[HSE06] Cu2 Ti1 (Cmcm), uniaxial strain ε = -0.75% along [001]: E_strained − E_unstrained = 0.555 meV per atom, uniaxial stress σ (positive in tension) = -1.716 GPa
[optB88-vdW] F1 Mg6 N1 Si1 Sn1 (F4̄3m), uniaxial strain ε = -1.6% along [111]: E_strained − E_unstrained = 1.811 meV per atom, uniaxial stress σ (positive in tension) = -1.625 GPa
[SevenNet-0 (machine-learned potential)] Ag1 Co1 (R3̄m), under biaxial strain of +1.6% in the (0001) plane, other dimensions fixed: E_strained − E_unstrained = 7.729 meV per atom, average in-plane stress (σxx + σyy)/2 (tensile > 0) = 5.078 GPa
[PBEsol] Ba1 H1 Sb1 (P1), +3% biaxial strain parallel to (010) (remark: doubtful): E_strained − E_unstrained = 6.247 meV per atom
[SevenNet-l3i5 (machine-learned potential)] ordered Hf₀.₅Zr₀.₅Si (P4/mmm), uniaxial strain ε = +1% along [100]: E_strained − E_unstrained = 0.295 meV per atom, uniaxial stress σ (positive in tension) = 0.488 GPa
[MACE-MPA-0 (machine-learned potential)] Al2 Ga2 N1 P3 (P3m1), uniaxial strain ε = -1.5% along [0001]: E_strained − E_unstrained = 2.180 meV per atom, uniaxial stress σ (positive in tension) = -2.536 GPa
[N12] Bi1 F1 Sr1 Zn1 (P4/nmm), under biaxial strain of +1.5% in the (001) plane, other dimensions fixed: E_strained − E_unstrained = 2.786 meV per atom, average in-plane stress (σxx + σyy)/2 (tensile > 0) = 1.603 GPa
[PET-MAD-S 1.6 (machine-learned potential)] TiAu4 (I4/m), +2% biaxial strain in the (001) plane: E_strained − E_unstrained = 3.691 meV per atom, average in-plane stress (σxx + σyy)/2 (tensile > 0) = 1.666 GPa
[r²SCAN+D3(BJ)] C6H18AlCl3N2 (Pnma), -1% uniaxial strain along [100]: E_strained − E_unstrained = 0.001 meV per atom, uniaxial stress σ (positive in tension) = -0.058 GPa
[r²SCAN] K4Li2AlGaP4 (I222), -0.75% biaxial strain in the (001) plane: E_strained − E_unstrained = 0.612 meV per atom, average in-plane stress (σxx + σyy)/2 (tensile > 0) = -0.508 GPa
[PBEsol] chalcopyrite cadmium germanium phosphide (I4̄2d), +1.5% biaxial strain parallel to (001): E_strained − E_unstrained = 2.861 meV per atom, average in-plane stress (σxx + σyy)/2 (tensile > 0) = 1.397 GPa
[SevenNet-0+D3(BJ) (machine-learned potential)] In1 Si1 Te3 (P3̄1m), shear strain of +4.5% between the [112̄0] and [11̄00] directions: E_strained − E_unstrained = 2.160 meV per atom, shearing stress (τ) = 0.505 GPa
[CHGNet 0.3.0 (machine-learned potential)] A15 Ta₃Au, uniaxial strain ε = -2.4% along [110]: E_strained − E_unstrained = 3.295 meV per atom, uniaxial stress σ (positive in tension) = -2.457 GPa
[MACE-MPA-0 (machine-learned potential)] CrRh4 (I4/m), -3% biaxial strain in the (001) plane, other dimensions held: E_strained − E_unstrained = 50.53 meV per atom, average in-plane stress (σxx + σyy)/2 (tensile > 0) = -21.32 GPa
[r²SCAN+rVV10] ordered Sr₂InZn₃Sn₁.₅Ge₂.₅ (Fmm2), -0.75% biaxial strain parallel to (001): E_strained − E_unstrained = 0.999 meV per atom, average in-plane stress (σxx + σyy)/2 (tensile > 0) = -0.969 GPa
[r²SCAN] Au2 Co2 O6 Te1 (C2/m), +3% biaxial strain parallel to (010) (remark: doubtful): E_strained − E_unstrained = 16.36 meV per atom